Simulation summary

## the reaction CH3O* → HCHO* + H* on N/Ti-terminated TiN(100)
optB88-vdW//rev-vdW-DF2 results
remark: not checked against measurements
reaction energy (each species adsorbed separately): 1.24 eV